Simulation summary

Task: estimate the r²SCAN0 result for CdI2-type SnSe2.
Answer: calculated smallest direct band-gap energy Eg,dir 2.76 eV
In the lab, it shows a smallest direct gap of 1.62 eV (CdI2 type, single crystal, 300 K, forbidden direct transitions, optical absorption edge).

Q: What does LAK give for LiBaB9O15 (space group R-3c)?
A: The calculated smallest direct band-gap energy Eg,dir is 5.81 eV.